Computed values

Crystal & Symmetry & Functional & Result \\
\hline
arsenopyrite-type RhP2 & - & DFT (r2SCAN) & Rh 4d orbital occupancy per atom 8.1; occupied Rh 4d band centre relative to the VBM -3.62 eV; P 3p orbital occupancy per atom 3.4; occupied P 3p band centre relative to the VBM -4.02 eV \\
La2Si2O7 & P21/c, monoclinic & DFT (r2SCAN) & O 2p orbital occupancy per atom 5.0; occupied O 2p band centre relative to the VBM -2.01 eV \\
PbSrCs2Br6 & P4/mmm, tetragonal & r2SCAN+rVV10 & Cs 5p orbital occupancy per atom 6.0; occupied Cs 5p band centre relative to the VBM -8.10 eV; Pb 6s orbital occupancy per atom 2.0; occupied Pb 6s band centre relative to the VBM -6.84 eV; Pb 6p orbital occupancy per atom 1.4; Br 4p orbital occupancy per atom 5.7 \\
Ta2ZrHfSi2 & I4mm, tetragonal & DFT (r2SCAN) & Hf 5d orbital occupancy per atom 3.1; mean energy of the filled hafnium 5d states measured from the Fermi level -2.03 eV; Zr 4d orbital occupancy per atom 3.1; mean energy of the filled zirconium 4d states measured from the Fermi level -1.91 eV; Ta 5d orbital occupancy per atom 4.1; mean energy of the filled tantalum 5d states measured from the Fermi level -2.28 eV \\
Bi2GaAlO6 & P21/c & DFT (r2SCAN) & Ga 4p orbital occupancy per atom 0.8; occupied Ga 4p band centre relative to the VBM -4.89 eV; Al 3p orbital occupancy per atom 0.7; occupied Al 3p band centre relative to the VBM -4.81 eV; O 2p orbital occupancy per atom 5.0; occupied O 2p band centre relative to the VBM -3.03 eV \\
VCa2O4 & Pbam, orthorhombic & r2SCAN+U & V 3d orbital occupancy per atom 2.9; occupied V 3d band centre relative to the VBM -3.18 eV; O 2p orbital occupancy per atom 5.2; occupied O 2p band centre relative to the VBM -3.08 eV \\
Al11NaO17 & R3m, rhombohedral & DFT (r2SCAN) & Al 3p orbital occupancy per atom 0.7; occupied Al 3p band centre relative to the VBM -3.87 eV; O 2p orbital occupancy per atom 5.2; occupied O 2p band centre relative to the VBM -2.76 eV \\
Ga6Y2Sr & P6/mmm, hexagonal & DFT (r2SCAN) & Y 4d orbital occupancy per atom 1.9; mean energy of the filled yttrium 4d states measured from the Fermi level -1.89 eV; Ga 4s orbital occupancy per atom 1.0; mean energy of the filled gallium 4s states measured from the Fermi level -6.98 eV; Ga 4p orbital occupancy per atom 2.5; mean energy of the filled gallium 4p states measured from the Fermi level -2.59 eV \\
Al2Ir2NiVTi2 & P-4m2, tetragonal & DFT (r2SCAN) & Ir 5d orbital occupancy per atom 8.0; occupied Ir 5d band centre relative to the VBM -3.62 eV; Al 3p orbital occupancy per atom 2.6; occupied Al 3p band centre relative to the VBM -3.74 eV \\
InY6Si2 & Immm, orthorhombic & DFT (r2SCAN) & Si 3p orbital occupancy per atom 3.1; mean energy of the filled silicon 3p states measured from the Fermi level -2.60 eV \\
Co4DyB & P6/mmm, hexagonal & DFT (r2SCAN) & Dy 5d orbital occupancy per atom 2.3; mean energy of the filled dysprosium 5d states measured from the Fermi level -2.90 eV; Co 3d orbital occupancy per atom 7.8; mean energy of the filled cobalt 3d states measured from the Fermi level -2.48 eV; B 2p orbital occupancy per atom 2.7; mean energy of the filled boron 2p states measured from the Fermi level -4.22 eV \\
La6MgGe2S14 & P3 & DFT (r2SCAN) & S 3p orbital occupancy per atom 4.7; occupied S 3p band centre relative to the VBM -1.97 eV \\